Relaxed structures from a DFT study of these cases:
- tricarbonyl(trimethylenemethane)ruthenium adsorbed on a full inhibitor layer of phenylphosphonic acid (bound by PhPO3H2 + OH* → PC6H6O3* + H2O; 3.4 per nm²) on amorphous SiO2 with 4.1 OH per nm²
- the reaction [C6H6O3P]* + Ru(tmm)(CO)3 → [C6H6O3P]Ru(tmm)(CO)2* + CO (Ru(tmm)(CO)3 = tricarbonyl(trimethylenemethane)ruthenium) at a full inhibitor layer of phenylphosphonic acid (bound by PhPO3H2 + OH* → PC6H6O3* + H2O; 3.4 per nm²) on amorphous SiO2 with 4.1 OH per nm²
- the reaction O-H* + Ru(tmm)(CO)3 → O-Ru(CO)3(tmm·H)* (Ru(tmm)(CO)3 = tricarbonyl(trimethylenemethane)ruthenium) at a full inhibitor layer of phenylphosphonic acid (bound by PhPO3H2 + OH* → PC6H6O3* + H2O; 3.4 per nm²) on amorphous SiO2 with 4.1 OH per nm²
- the reaction Ru(tmm)(CO)3 → Ru(tmm)(CO)2* + CO (Ru(tmm)(CO)3 = tricarbonyl(trimethylenemethane)ruthenium) at a full inhibitor layer of phenylphosphonic acid (bound by PhPO3H2 + OH* → PC6H6O3* + H2O; 3.4 per nm²) on amorphous SiO2 with 4.1 OH per nm²
- tricarbonyl(trimethylenemethane)ruthenium adsorbed on a full inhibitor layer of phenylphosphonic acid (bound by PhPO3H2 + OH* → PC6H6O3* + H2O; 3.4 per nm²), less one molecule per cell, on amorphous SiO2 with 4.1 OH per nm²
- the reaction O-H* + Ru(tmm)(CO)3 → O-Ru(CO)3(tmm·H)* (Ru(tmm)(CO)3 = tricarbonyl(trimethylenemethane)ruthenium) at a full inhibitor layer of phenylphosphonic acid (bound by PhPO3H2 + OH* → PC6H6O3* + H2O; 3.4 per nm²), less one molecule per cell, on amorphous SiO2 with 4.1 OH per nm²
- the reaction [C6H6O3P]* + Ru(tmm)(CO)3 → [C6H6O3P]Ru(tmm)(CO)2* + CO (Ru(tmm)(CO)3 = tricarbonyl(trimethylenemethane)ruthenium) at a full inhibitor layer of phenylphosphonic acid (bound by PhPO3H2 + OH* → PC6H6O3* + H2O; 3.4 per nm²), less one molecule per cell, on amorphous SiO2 with 4.1 OH per nm²
- the reaction Ru(tmm)(CO)3 → Ru(tmm)(CO)2* + CO (Ru(tmm)(CO)3 = tricarbonyl(trimethylenemethane)ruthenium) at a full inhibitor layer of phenylphosphonic acid (bound by PhPO3H2 + OH* → PC6H6O3* + H2O; 3.4 per nm²), less one molecule per cell, on amorphous SiO2 with 4.1 OH per nm²

They can include metastable forms and reference structures, such as a clean host or a free molecule. Learned potentials proposed many of the starting structures, and made any amorphous part.

A slab (C31H38O71P4RuSi29), relaxed in r2SCAN+rVV10 with the first 34 atoms held:
174
Lattice="12.0481 0 0 -0.1842 12.0409 0 0 0 30" pbc="T T F"
H 6.495 8.504 6
H 1.397 2.37 6.221
H 5.891 4.253 6.189
H 11.44 11.547 6.236
O 0.269 11.591 6.618
O 0.771 2.226 6.933
O 8.161 3.645 7.092
H 10.633 4.226 7.212
Si 6.606 3.958 7.436
Si 6.571 8.685 7.449
Si 0.771 0.764 7.654
O 7.192 10.182 7.744
H 2.94 4.14 7.884
Si 9.444 3.98 8.027
O 5.941 2.668 8.148
O 7.549 7.546 8.092
O 5.076 8.57 8.086
O 2.237 0.405 8.21
O 6.488 5.182 8.481
O 9.145 0.083 8.704
O 11.695 0.874 8.784
O 9.067 5.368 8.81
O 3.884 10.753 8.875
O 9.703 2.679 8.951
Si 7.654 6.183 8.968
Si 7.948 10.878 9.001
Si 3.326 0.06 9.346
Si 10.2 1.178 9.301
Si 4.285 9.267 9.312
O 8.806 9.659 9.647
O 2.968 8.441 9.835
O 6.863 11.426 10.101
O 5.329 9.28 10.562
O 2.308 11.819 10.685
Si 3.02 4.313 9.324
O 3.138 5.903 9.472
O 4.487 1.142 9.66
Si 5.374 2.494 9.678
O 4.357 3.7 9.991
O 1.747 3.704 10.122
O 7.292 6.443 10.519
Si 2.886 7.029 10.569
O 10.291 1.091 10.906
O 6.493 2.596 10.871
O 1.41 6.795 11.189
Si 9.2 9.428 11.194
O 10.694 9.943 11.39
O 11.637 3.294 11.498
Si 1.2 3.377 11.614
O 4.11 7.091 11.641
O 9.018 7.918 11.721
Si 7.107 11.413 11.746
Si 10.418 2.336 11.947
O 8.986 3.119 11.86
Si 1.888 0.36 12.044
Si 7.654 7.071 11.956
Si 4.964 8.456 11.95
O 7.918 0.801 12.087
O 1.879 1.982 12.11
Si 7.56 2.367 12.089
O 8.219 10.317 12.098
O 0.183 11.93 12.102
H 4.167 3.424 12.316
O 6.42 7.993 12.49
O 1.551 4.617 12.617
Si 1.096 6.173 12.647
Si 11.457 10.631 12.618
O 3.982 9.366 12.866
O 5.974 11.155 12.886
O 7.948 5.926 13.046
O 0.47 9.486 13.032
O 11.585 6.306 13.114
H 5.076 5.541 13.174
O 2.516 11.663 13.222
O 10.817 1.79 13.422
C 4.27 3.566 13.383
O 7.093 2.627 13.628
O 1.857 7.197 13.672
O 10.464 11.195 13.783
H 3.566 1.601 13.901
C 4.786 4.758 13.861
Si 3.257 10.395 13.9
Si 1.131 8.572 14.184
C 3.925 2.551 14.264
Si 10.415 0.623 14.463
Si 8.508 5.637 14.531
O 9.1 4.146 14.59
Si 5.892 11.136 14.555
Si 11.289 6.663 14.683
O 2.245 9.523 14.836
O 8.911 0.968 14.901
O 9.719 6.655 14.948
O 4.309 11.038 14.898
Si 7.494 1.755 14.953
O 6.435 0.567 15.111
O 5.489 7.537 15.062
O -0.118 8.097 15.108
H 6.022 8.393 15.149
C 4.939 4.932 15.236
H 9.752 3.984 15.317
O 6.591 9.94 15.356
O 0.131 5.611 15.549
H 8.911 8.762 15.54
C 4.039 2.735 15.632
O 7.369 5.978 15.631
O 1.016 3.377 15.699
H 9.03 10.518 15.666
O 11.296 0.584 15.825
P 5.836 6.281 15.94
H 1.316 2.482 16.123
C 4.541 3.928 16.119
C 9.193 9.584 16.19
H 3.734 1.952 16.308
O 7.383 2.657 16.322
H 10.259 9.49 16.42
P 0.086 4.339 16.46
O 10.707 3.914 16.613
O 1.546 1.103 16.682
H 1.369 10.191 16.747
H 2.598 5.59 17.026
P 0.177 0.699 17.099
H 4.648 4.082 17.184
O 3.537 8.461 17.246
C 4.576 8.924 17.256
H 9.439 4.337 17.45
O 5.625 6.394 17.394
H 7.95 7.488 17.386
C 8.467 9.57 17.486
Ru 6.2 9.952 17.525
C 5.158 11.562 17.548
C 0.69 10.098 17.584
H 8.543 11.713 17.646
O 4.667 0.414 17.754
P 8.033 2.799 17.76
O 8.533 4.275 17.871
H 1.169 8.041 17.947
O 11.574 1.746 18.036
O 9.081 1.765 17.977
H 10.551 1.821 17.989
C 0.816 4.854 17.998
C 2.074 5.463 17.967
C 7.871 8.396 17.965
C -0.076 11.193 17.983
C 8.196 10.803 18.116
C 0.588 8.895 18.267
H 6.043 4.715 18.78
C 6.777 2.695 19.017
H 7.724 8.24 19.028
C 2.647 5.929 19.141
H 3.623 6.397 19.096
C 11.143 11.087 19.103
H 11.222 4.211 19.23
C 0.142 4.696 19.208
H 8.151 10.844 19.199
C 5.965 3.786 19.337
C 5.911 9.823 19.34
C 11.787 8.783 19.363
H 10.572 11.945 19.432
H 7.369 0.704 19.543
C 6.704 1.525 19.775
C 11.059 9.886 19.793
H 11.711 7.838 19.887
C 1.968 5.779 20.346
C 5.064 3.676 20.388
C 0.721 5.165 20.381
O 5.735 9.742 20.47
H 4.431 4.517 20.636
H 10.413 9.808 20.66
C 5.796 1.423 20.819
C 4.97 2.498 21.119
H 0.197 5.048 21.322
H 2.409 6.149 21.265
H 5.738 0.508 21.397
H 4.259 2.424 21.934

A slab (C31H38O71P4RuSi29), relaxed in r2SCAN+rVV10 with the first 34 atoms held:
174
Lattice="12.0481 0 0 -0.1842 12.0409 0 0 0 30" pbc="T T F"
H 6.495 8.504 6
H 1.397 2.37 6.221
H 5.891 4.253 6.189
H 11.44 11.547 6.236
O 0.269 11.591 6.618
O 0.771 2.226 6.933
O 8.161 3.645 7.092
H 10.633 4.226 7.212
Si 6.606 3.958 7.436
Si 6.571 8.685 7.449
Si 0.771 0.764 7.654
O 7.192 10.182 7.744
H 2.94 4.14 7.884
Si 9.444 3.98 8.027
O 5.941 2.668 8.148
O 7.549 7.546 8.092
O 5.076 8.57 8.086
O 2.237 0.405 8.21
O 6.488 5.182 8.481
O 9.145 0.083 8.704
O 11.695 0.874 8.784
O 9.067 5.368 8.81
O 3.884 10.753 8.875
O 9.703 2.679 8.951
Si 7.654 6.183 8.968
Si 7.948 10.878 9.001
Si 3.326 0.06 9.346
Si 10.2 1.178 9.301
Si 4.285 9.267 9.312
O 8.806 9.659 9.647
O 2.968 8.441 9.835
O 6.863 11.426 10.101
O 5.329 9.28 10.562
O 2.308 11.819 10.685
Si 3.02 4.312 9.324
O 3.134 5.903 9.471
O 4.486 1.143 9.66
Si 5.374 2.495 9.677
O 4.358 3.701 9.992
O 1.748 3.702 10.123
O 7.293 6.445 10.519
Si 2.885 7.028 10.569
O 10.293 1.091 10.906
O 6.494 2.597 10.87
O 1.411 6.796 11.19
Si 9.2 9.429 11.195
O 10.692 9.951 11.388
O 11.64 3.292 11.503
Si 1.203 3.375 11.616
O 4.112 7.088 11.639
O 9.021 7.919 11.721
Si 7.106 11.413 11.746
Si 10.418 2.335 11.949
O 8.988 3.118 11.858
Si 4.965 8.454 11.949
Si 1.893 0.36 12.046
Si 7.656 7.072 11.955
O 7.919 0.801 12.087
O 1.885 1.983 12.114
Si 7.561 2.367 12.086
O 8.216 10.316 12.099
O 0.188 11.933 12.11
H 4.17 3.412 12.331
O 6.421 7.992 12.489
O 1.555 4.618 12.618
Si 1.096 6.173 12.648
Si 11.458 10.633 12.619
O 3.981 9.362 12.864
O 5.973 11.157 12.886
O 7.948 5.925 13.045
O 0.468 9.484 13.029
O 11.586 6.305 13.116
H 5.077 5.534 13.179
O 2.525 11.663 13.221
O 10.813 1.789 13.424
C 4.269 3.56 13.398
O 7.092 2.629 13.625
O 1.856 7.197 13.674
O 10.463 11.194 13.783
H 3.56 1.6 13.924
C 4.785 4.755 13.871
Si 3.26 10.391 13.9
Si 1.13 8.573 14.183
C 3.92 2.55 14.283
Si 10.41 0.621 14.465
Si 8.509 5.637 14.53
O 9.105 4.148 14.588
Si 5.894 11.137 14.555
Si 11.288 6.666 14.683
O 2.244 9.524 14.834
O 8.904 0.965 14.9
O 9.717 6.659 14.946
O 4.312 11.026 14.902
Si 7.489 1.757 14.951
O 6.426 0.572 15.107
O 5.492 7.537 15.06
O -0.119 8.099 15.107
H 6.028 8.386 15.145
C 4.936 4.935 15.244
H 9.752 3.985 15.32
O 6.605 9.947 15.354
H 8.936 8.773 15.542
O 0.128 5.615 15.554
O 7.368 5.975 15.629
C 4.032 2.742 15.651
O 1.008 3.379 15.697
H 9.04 10.528 15.674
O 11.285 0.582 15.83
P 5.838 6.283 15.943
H 1.306 2.482 16.122
C 4.536 3.935 16.133
C 9.209 9.594 16.195
H 3.726 1.961 16.33
O 7.38 2.663 16.317
H 10.276 9.51 16.427
P 0.082 4.342 16.462
O 10.704 3.917 16.617
O 1.535 1.109 16.684
H 1.383 10.206 16.75
H 2.587 5.609 17.024
P 0.168 0.698 17.102
H 4.643 4.095 17.197
O 3.546 8.462 17.243
C 4.588 8.919 17.251
O 5.63 6.403 17.397
H 7.967 7.492 17.366
H 9.437 4.338 17.45
C 8.479 9.572 17.488
Ru 6.211 9.952 17.521
C 5.164 11.557 17.546
C 0.707 10.106 17.588
O 4.663 0.403 17.747
H 8.545 11.715 17.654
P 8.024 2.805 17.758
O 8.529 4.278 17.869
O 11.56 1.741 18.041
O 9.068 1.766 17.977
H 10.538 1.817 17.992
C 0.817 4.85 17.999
C 2.07 5.469 17.966
H 1.207 8.055 17.951
C 7.882 8.394 17.955
C -0.073 11.192 17.985
C 8.201 10.803 18.121
C 0.616 8.901 18.27
H 6.07 4.742 18.804
C 6.766 2.707 19.013
H 7.728 8.226 19.014
C 2.651 5.919 19.142
H 3.625 6.392 19.097
C 11.15 11.077 19.107
H 11.234 4.187 19.235
C 0.151 4.678 19.212
H 8.157 10.843 19.205
C 5.915 9.82 19.336
C 5.978 3.809 19.351
C 11.82 8.781 19.368
H 10.569 11.929 19.436
H 7.318 0.697 19.509
C 6.672 1.529 19.756
C 11.077 9.875 19.796
H 11.757 7.836 19.895
C 5.082 3.705 20.407
C 0.737 5.131 20.387
C 1.98 5.754 20.35
O 5.724 9.743 20.463
H 4.47 4.556 20.672
H 10.434 9.79 20.664
C 5.766 1.431 20.802
C 4.966 2.52 21.123
H 0.222 5 21.331
H 2.428 6.113 21.27
H 5.691 0.509 21.367
H 4.258 2.449 21.941

A slab (C31H38O71P4RuSi29), relaxed in r2SCAN+rVV10 with the first 34 atoms held:
174
Lattice="12.0481 0 0 -0.1842 12.0409 0 0 0 30" pbc="T T F"
H 6.495 8.504 6
H 1.397 2.37 6.221
H 5.891 4.253 6.189
H 11.44 11.547 6.236
O 0.269 11.591 6.618
O 0.771 2.226 6.933
O 8.161 3.645 7.092
H 10.633 4.226 7.212
Si 6.606 3.958 7.436
Si 6.571 8.685 7.449
Si 0.771 0.764 7.654
O 7.192 10.182 7.744
H 2.94 4.14 7.884
Si 9.444 3.98 8.027
O 5.941 2.668 8.148
O 7.549 7.546 8.092
O 5.076 8.57 8.086
O 2.237 0.405 8.21
O 6.488 5.182 8.481
O 9.145 0.083 8.704
O 11.695 0.874 8.784
O 9.067 5.368 8.81
O 3.884 10.753 8.875
O 9.703 2.679 8.951
Si 7.654 6.183 8.968
Si 7.948 10.878 9.001
Si 3.326 0.06 9.346
Si 10.2 1.178 9.301
Si 4.285 9.267 9.312
O 8.806 9.659 9.647
O 2.968 8.441 9.835
O 6.863 11.426 10.101
O 5.329 9.28 10.562
O 2.308 11.819 10.685
Si 3.012 4.31 9.328
O 3.091 5.903 9.471
O 4.484 1.149 9.664
Si 5.368 2.505 9.67
O 4.36 3.715 9.994
O 1.758 3.676 10.138
O 7.296 6.469 10.509
Si 2.875 7.028 10.577
O 6.519 2.623 10.827
O 10.328 1.08 10.906
O 1.417 6.802 11.239
Si 9.18 9.46 11.212
O 10.658 10.021 11.426
O 11.697 3.248 11.567
Si 1.257 3.353 11.649
O 4.124 7.067 11.623
O 9.015 7.948 11.742
Si 7.104 11.475 11.721
O 9.046 3.144 11.786
Si 4.978 8.427 11.939
O 7.955 0.847 12.047
Si 10.446 2.317 11.962
Si 7.611 2.421 12.018
Si 7.661 7.07 11.954
Si 1.961 0.34 12.088
O 1.962 1.966 12.131
O 8.161 10.333 12.114
O 0.241 11.952 12.235
H 4.242 3.331 12.459
O 6.427 7.984 12.499
O 1.607 4.609 12.632
Si 1.115 6.153 12.695
Si 11.465 10.648 12.664
O 5.909 11.321 12.815
O 4.012 9.328 12.872
O 7.93 5.878 12.993
O 0.502 9.493 12.99
O 11.611 6.249 13.177
O 2.656 11.652 13.239
H 5.293 5.394 13.293
O 10.744 1.751 13.452
O 7.156 2.741 13.541
C 4.248 3.537 13.522
O 1.857 7.192 13.721
O 10.439 11.163 13.841
Si 3.323 10.34 13.935
C 4.834 4.701 13.986
H 3.303 1.691 14.079
Si 1.13 8.585 14.172
C 3.71 2.627 14.421
Si 10.328 0.599 14.502
O 9.305 4.203 14.492
Si 8.532 5.614 14.47
Si 5.882 11.368 14.464
Si 11.206 6.739 14.687
O 8.774 0.898 14.845
O 9.617 6.794 14.808
O 2.25 9.525 14.842
Si 7.456 1.867 14.885
H 7.869 10.365 14.932
O 6.238 0.817 15.014
O 11.868 8.182 15.038
O 4.447 10.858 14.953
O 5.648 7.478 15.227
O 6.939 10.34 15.182
H 9.761 4.02 15.354
C 4.874 4.942 15.359
O 7.39 5.72 15.6
H 6.114 8.25 15.604
C 3.697 2.895 15.777
O 0.788 3.541 15.781
O -0.086 5.792 15.762
O 11.15 0.564 15.899
P 5.931 6.162 16.071
O 7.411 2.833 16.185
H 1.018 2.641 16.276
C 4.277 4.057 16.253
H 8.973 8.596 16.259
H 0.595 10.256 16.348
H 3.25 2.188 16.459
P 11.944 4.481 16.613
O 10.533 4.009 16.785
O 1.163 1.442 17.013
C 8.396 8.336 17.14
H 2.338 5.884 17.151
P 11.898 0.787 17.288
H 4.32 4.269 17.313
H 8.12 7.298 17.255
H 9.404 10.802 17.259
C 0.357 10.155 17.396
H 5.338 1.134 17.475
O 5.847 6.25 17.531
H 0.868 8.075 17.493
C 5.056 9.085 17.577
P 7.72 2.724 17.749
H 9.314 4.149 17.713
O 3.979 8.687 17.668
Ru 6.786 9.869 17.667
O 8.529 1.49 17.986
C 0.508 8.937 18.039
H 9.93 1.542 18.095
C 0.675 4.928 18.146
C 1.883 5.633 18.104
C 8.857 10.487 18.141
C -0.112 11.262 18.094
O 10.977 1.617 18.196
O 8.414 4.054 18.15
C 5.181 1.842 18.281
C 8.591 9.105 18.318
C 6.176 2.761 18.608
H 3.204 1.131 18.708
C 6.19 11.153 18.885
C 3.981 1.836 18.976
H 8.916 11.149 18.993
H 3.439 6.565 19.235
C 2.502 6.023 19.281
C 7.6 8.821 19.335
H 11.214 4.047 19.4
C 0.093 4.605 19.372
H 7.223 7.806 19.404
C 0.199 8.824 19.389
C 11.658 11.156 19.46
C 5.966 3.684 19.635
H 6.725 4.419 19.862
H 0.308 7.867 19.885
O 6.013 11.726 19.87
C 3.775 2.752 19.999
H 11.294 12.019 20.002
C 11.813 9.937 20.101
O 3.101 10.616 20.071
C 4.767 3.669 20.33
H 7.618 9.389 20.259
H 2.831 2.759 20.532
C 0.717 5.002 20.549
C 1.912 5.711 20.503
C 3.284 9.622 20.569
H 4.599 4.39 21.121
H 11.58 9.851 21.156
H 2.388 6.028 21.424
H 0.264 4.759 21.503

A slab (C30H38O70P4RuSi29), relaxed in r2SCAN+rVV10 with the first 34 atoms held:
172
Lattice="12.0481 0 0 -0.1842 12.0409 0 0 0 30" pbc="T T F"
H 6.495 8.504 6
H 1.397 2.37 6.221
H 5.891 4.253 6.189
H 11.44 11.547 6.236
O 0.269 11.591 6.618
O 0.771 2.226 6.933
O 8.161 3.645 7.092
H 10.633 4.226 7.212
Si 6.606 3.958 7.436
Si 6.571 8.685 7.449
Si 0.771 0.764 7.654
O 7.192 10.182 7.744
H 2.94 4.14 7.884
Si 9.444 3.98 8.027
O 5.941 2.668 8.148
O 7.549 7.546 8.092
O 5.076 8.57 8.086
O 2.237 0.405 8.21
O 6.488 5.182 8.481
O 9.145 0.083 8.704
O 11.695 0.874 8.784
O 9.067 5.368 8.81
O 3.884 10.753 8.875
O 9.703 2.679 8.951
Si 7.654 6.183 8.968
Si 7.948 10.878 9.001
Si 3.326 0.06 9.346
Si 10.2 1.178 9.301
Si 4.285 9.267 9.312
O 8.806 9.659 9.647
O 2.968 8.441 9.835
O 6.863 11.426 10.101
O 5.329 9.28 10.562
O 2.308 11.819 10.685
Si 3.01 4.302 9.335
O 3.031 5.894 9.499
O 4.481 1.157 9.663
Si 5.376 2.508 9.682
O 4.374 3.73 9.995
O 1.773 3.628 10.141
O 7.286 6.459 10.513
Si 2.846 7.035 10.597
O 10.328 1.082 10.903
O 6.515 2.611 10.866
Si 9.182 9.445 11.208
O 1.402 6.825 11.303
O 10.681 9.962 11.398
O 11.701 3.25 11.565
O 4.115 7.064 11.62
Si 1.263 3.34 11.656
O 8.988 7.939 11.742
Si 7.106 11.474 11.707
O 9.046 3.137 11.846
Si 4.95 8.436 11.935
Si 10.455 2.311 11.963
Si 7.624 7.076 11.959
Si 1.976 0.334 12.098
O 7.977 0.831 12.056
Si 7.611 2.401 12.065
O 8.171 10.333 12.111
O 1.963 1.96 12.172
O 0.264 11.907 12.214
O 6.399 8.005 12.506
H 4.269 3.537 12.606
O 1.626 4.601 12.627
Si 11.504 10.588 12.626
O 5.865 11.331 12.734
Si 1.127 6.138 12.755
O 3.959 9.33 12.844
O 7.844 5.919 13.049
O 0.539 9.435 12.965
O 11.635 6.188 13.293
O 2.671 11.674 13.264
O 10.791 1.72 13.433
H 5.247 5.625 13.459
O 7.173 2.662 13.612
C 4.287 3.723 13.673
O 1.881 7.167 13.782
O 10.462 11.097 13.784
Si 3.32 10.342 13.944
H 3.337 1.869 14.201
C 4.844 4.897 14.151
Si 1.159 8.576 14.195
H 7.771 9.945 14.311
Si 5.93 11.235 14.385
Si 10.395 0.532 14.451
C 3.764 2.793 14.563
Si 8.427 5.839 14.56
O 9.119 4.402 14.714
Si 11.133 6.8 14.727
O 9.551 7.022 14.709
O 6.979 10.082 14.841
O 8.874 0.85 14.856
Si 7.512 1.739 14.916
O 2.243 9.55 14.863
O 4.488 10.804 14.929
O 6.349 0.638 15.033
O 11.894 8.192 15.056
O 5.399 7.716 15.301
H 5.968 8.506 15.373
C 4.907 5.125 15.528
H 9.533 4.155 15.577
O 0.691 3.773 15.671
O 7.34 6.191 15.7
O 11.326 0.467 15.782
C 3.778 3.041 15.926
O 11.6 5.891 15.983
H 0.95 2.888 16.12
P 5.846 6.481 16.187
O 7.481 2.621 16.289
C 4.368 4.197 16.416
H 11.67 9.972 16.404
H 3.329 2.332 16.605
P 11.8 4.505 16.669
O 10.477 3.838 16.88
O 0.992 1.766 17.114
H 2.231 5.837 17.134
H 8.132 8.739 17.128
H 9.418 10.058 17.131
P 11.929 0.784 17.206
C 0.093 10.065 17.371
H 5.237 0.763 17.474
H 4.428 4.381 17.482
O 5.777 6.636 17.642
H 0.355 7.951 17.624
C 8.663 9.505 17.68
P 7.67 2.187 17.816
O 4.675 10.041 17.805
O 8.234 0.789 17.861
H 9.394 3.519 17.905
C 0.265 11.318 17.939
H 9.841 0.934 18.015
O 10.773 1.3 18.109
C 1.833 5.541 18.099
C 0.499 8.93 18.063
C 0.614 4.859 18.177
C 5.703 10.439 18.152
C 5.106 1.447 18.303
O 8.572 3.278 18.44
H 3.116 0.79 18.706
C 6.129 2.325 18.658
Ru 7.359 10.843 18.934
C 3.909 1.466 18.998
C 8.789 9.362 19.093
H 3.494 6.348 19.181
H 7.004 8.106 19.192
C 0.838 11.44 19.211
C 2.542 5.832 19.255
C 1.074 9.052 19.319
C 0.104 4.468 19.414
H 10.2 10.99 19.363
H 11.217 3.925 19.47
H 1.124 0.377 19.668
C 5.953 3.231 19.706
C 7.587 8.856 19.717
C 9.395 10.428 19.816
H 1.384 8.165 19.855
C 1.248 10.308 19.894
C 3.73 2.364 20.043
H 6.747 3.917 19.968
C 4.749 3.244 20.395
C 2.021 5.456 20.49
C 6.586 11.626 20.458
H 2.789 2.389 20.58
C 0.809 4.778 20.571
H 7.562 8.803 20.8
H 1.696 10.402 20.875
H 9.401 10.38 20.898
H 4.606 3.945 21.207
H 2.564 5.694 21.397
O 6.107 12.002 21.438
H 0.412 4.487 21.536

A slab (C31H38O71P4RuSi29), relaxed in r2SCAN+rVV10 with the first 34 atoms held:
174
Lattice="12.0481 0 0 -0.1842 12.0409 0 0 0 30" pbc="T T F"
H 6.495 8.504 6
H 1.397 2.37 6.221
H 5.891 4.253 6.189
H 11.44 11.547 6.236
O 0.269 11.591 6.618
O 0.771 2.226 6.933
O 8.161 3.645 7.092
H 10.633 4.226 7.212
Si 6.606 3.958 7.436
Si 6.571 8.685 7.449
Si 0.771 0.764 7.654
O 7.192 10.182 7.744
H 2.94 4.14 7.884
Si 9.444 3.98 8.027
O 5.941 2.668 8.148
O 7.549 7.546 8.092
O 5.076 8.57 8.086
O 2.237 0.405 8.21
O 6.488 5.182 8.481
O 9.145 0.083 8.704
O 11.695 0.874 8.784
O 9.067 5.368 8.81
O 3.884 10.753 8.875
O 9.703 2.679 8.951
Si 7.654 6.183 8.968
Si 7.948 10.878 9.001
Si 3.326 0.06 9.346
Si 10.2 1.178 9.301
Si 4.285 9.267 9.312
O 8.806 9.659 9.647
O 2.968 8.441 9.835
O 6.863 11.426 10.101
O 5.329 9.28 10.562
O 2.308 11.819 10.685
Si 3.018 4.299 9.332
O 3.037 5.893 9.48
O 4.476 1.158 9.659
Si 5.371 2.507 9.676
O 4.382 3.734 9.998
O 1.79 3.613 10.138
O 7.304 6.454 10.517
Si 2.852 7.027 10.585
O 6.518 2.591 10.843
O 10.337 1.101 10.902
Si 9.177 9.461 11.215
O 1.407 6.806 11.283
O 11.707 3.284 11.537
O 10.648 10.03 11.451
O 4.126 7.047 11.604
Si 1.273 3.336 11.653
O 9.006 7.95 11.745
Si 7.096 11.486 11.705
O 9.025 3.159 11.814
Si 10.448 2.357 11.933
Si 4.967 8.413 11.925
Si 7.603 2.402 12.047
Si 7.655 7.069 11.96
Si 1.986 0.317 12.116
O 7.989 0.832 12.067
O 8.131 10.319 12.112
O 1.953 1.948 12.187
O 0.288 11.869 12.302
O 6.413 7.976 12.503
O 1.665 4.591 12.624
Si 1.158 6.135 12.748
Si 11.428 10.621 12.732
O 5.843 11.359 12.721
O 3.992 9.308 12.846
H 4.166 3.25 12.961
O 7.909 5.916 13.048
O 0.334 9.397 13.169
O 11.688 6.157 13.325
O 2.72 11.661 13.257
O 10.772 1.802 13.407
H 5.324 5.345 13.52
O 7.095 2.688 13.561
O 1.917 7.19 13.739
O 10.361 11.214 13.827
Si 3.344 10.317 13.937
C 4.168 3.602 13.986
H 7.798 10.02 14.216
C 4.819 4.785 14.297
Si 1.136 8.529 14.282
Si 5.935 11.259 14.369
Si 10.357 0.673 14.475
Si 8.485 5.75 14.552
H 3.044 1.929 14.729
O 9.059 4.263 14.714
Si 11.252 6.625 14.842
O 9.665 6.838 14.806
O 2.259 9.529 14.837
O 7.029 10.127 14.79
O 8.859 1.053 14.936
Si 7.433 1.842 14.923
O 4.516 10.769 14.938
O 6.344 0.657 15.016
C 3.539 2.86 14.98
O 5.513 7.796 15.287
O -0.029 7.992 15.263
H 6.154 8.539 15.269
H 9.467 4.087 15.607
C 4.845 5.223 15.622
O 11.391 0.738 15.728
O 7.354 6.14 15.654
O 11.81 5.517 15.885
P 5.912 6.536 16.141
O 7.19 2.765 16.244
C 3.543 3.311 16.293
C 4.195 4.492 16.613
O 0.537 3.372 16.661
O 10.142 4.043 17.044
P 11.578 4.473 17.033
H 2.268 0.187 17.101
H 3.053 2.743 17.075
P 11.439 0.304 17.267
H 0.331 2.526 17.264
H 5.788 9.813 17.378
C 1.717 11.246 17.384
H 7.535 10.398 17.461
C 0.342 11.002 17.462
H 4.247 4.835 17.636
O 5.861 6.713 17.614
O 9.929 7.334 17.577
H 3.677 10.419 17.616
O 9.874 11.761 17.614
C 2.612 10.236 17.694
H 9.267 0.382 17.756
P 7.39 2.458 17.81
H 8.924 3.95 17.947
H 10.864 9.57 17.935
C -0.122 9.752 17.864
C 6.718 9.871 17.936
O 8.133 1.184 17.964
H 2.093 5.256 18
C 8.868 7.517 18.01
H 5.563 0.289 18.15
O 11.908 1.484 18.05
C 2.144 8.986 18.09
C 0.78 8.749 18.18
H 2.848 8.193 18.322
O 8.031 3.754 18.371
H 0.405 7.783 18.487
C 0.027 5.169 18.591
C 5.163 1.139 18.693
C 5.841 2.361 18.667
C 1.382 5.447 18.795
Ru 7.267 7.893 18.878
C 5.377 3.436 19.428
H 5.925 4.371 19.43
H 4.673 8.967 19.43
C 6.666 9.817 19.36
H 3.489 0.06 19.486
C 4.008 1.008 19.452
H 10.107 5.163 19.473
H 8.809 10.133 19.539
C 11.154 5.398 19.613
C 5.626 9.038 19.94
C 1.805 5.981 20.002
C 7.957 9.626 19.976
H 2.852 6.22 20.148
C 3.53 2.089 20.185
C 4.22 3.295 20.182
C 7.581 6.617 20.217
C 10.011 1.904 20.539
O 10.049 0.797 20.744
H 2.626 1.984 20.774
H 3.864 4.123 20.781
C 11.585 5.923 20.824
C 0.882 6.221 21.015
H 5.609 8.904 21.014
O 7.835 5.919 21.1
H 7.998 9.494 21.051
H 10.865 6.098 21.614
H 1.212 6.642 21.957
